Simulation summary

GaAlInN3 [P3m1], (11-20) surface, 7.6 Å film / PET-OMat-S+D3(BJ) (machine-learned potential) / specific surface energy: 2.19 J/m²
beta-Si3N4 [P63/m], (0001) surface, 4.4 Å film / PET-MAD-S 1.6 (machine-learned potential) / specific surface energy: 3.12 J/m² [experiment: Si3N4 (phase not stated): mean surface energy 1.8 J/m² (clean powder surface)]
MnNbSi2 [P2_1], (001) slab, 14.3 Å film / MACE-MPA-0 (machine-learned potential) / specific surface energy: 1.99 J/m²
Mn3As2 [C2/m], (010) surface, 3.5 Å film / MACE-MPA-0 (machine-learned potential) / specific surface energy: 0.98 J/m²
Au4O3S3 [C2], (100) slab, 17.1 Å film / DFT (LDA) / specific surface energy: 1.26 J/m²
monoclinic AlNbO4, (100) slab, 5.8 Å film / DFT (PBE) / specific surface energy: 0.55 J/m²
zinc-blende InSb [F-43m], (110) surface, 7.0 Å film / DFT (LDA) (remark: doubtful: it includes the strain energy of another functional's geometry) / specific surface energy: 0.53 J/m²
BaCdSbF [P4/nmm], (100) slab, 9.3 Å film / DFT (PBEsol) (remark: doubtful: it includes the strain energy of another functional's geometry) / specific surface energy: 0.53 J/m²